DFT results

formula; space group; system; experimental value; theory; result
Cs2BeCo2Te4; P4_2/nnm; -; -; r2SCAN+rVV10; magnetic moment per atom 0.00 μB per atom
Sr2SiO3(CO3); P2_1; -; -; r2SCAN meta-GGA; magnetic moment per atom 0.00 μB per atom
CsCu2IBr2; Cmcm; element: Cu; -; r2SCAN+rVV10, harmonic; "lowest zone-center optical phonon frequency from r2SCAN (imaginary modes shown as negative) -34 cm^-1; maximum Γ-point phonon frequency ω_max (r²SCAN, no non-analytic term correction) 178 cm^-1; DFT (r2SCAN) frequency of the lowest-lying period-doubling lattice mode (imaginary taken as negative) -43 cm^-1; largest imaginary phonon frequency (r2SCAN, given as negative, 0 if none) -43 cm^-1; ω_max (r2SCAN) 183 cm^-1"
NaScIn2F6; Fm-3m; -; -; r2SCAN meta-GGA; magnetic moment per atom 0.00 μB per atom
Sn2SbS2I3; Cmc2_1; -; Sn2SbS2I3 (orthorhombic, Cmcm): band gap = 1.5 eV; HSE06 hybrid DFT; calculated E_gap 1.36 eV
CoSbO4; P-42_1m; -; -; r2SCAN+U; ρ 6.27 g/cm^3
CoFe2O2F4; P42/mnm; -; -; r2SCAN meta-GGA; formation energy per atom -2.12 eV per atom
Rb2LiInF6; C2/c; -; -; r2SCAN meta-GGA; "ρ 3.47 g/cm^3; formation energy with respect to competing phases 62 meV/atom; cohesive energy per atom 4.04 eV per atom"